First-principles data

Within r2SCAN meta-GGA, a neutral O interstitial in LaScZn2 (space group P4/mmm) (32-atom cell) is found to have a density of electronic states g(E) within roughly 0.4 eV on either side of the Fermi level of 0.801 states/eV per atom.